DFT results

clean Mo(110), surface Mo atom (bonded to 10 Mo, and to 3 C and Pt of the adsorbate; 0.2 Å above the adsorbate-free surface's top heavy atom) beside the adsorbed product of the step Pt(MeCp)Me3 → Pt(MeCp)Me2* + Me*, surface concentration Γ = 0.89 nm⁻² | RPBE ΔSCF on r2SCAN+rVV10 geometries (remark: its lab check passed, but had no case like this; the product may have lower forms) | core-level Mo 3d5/2 binding energy (from the Fermi level, calibrated to one measured line) 228.16 eV | core-level Mo 3d5/2 binding-energy shift (relative to the substrate's own line) 0.27 eV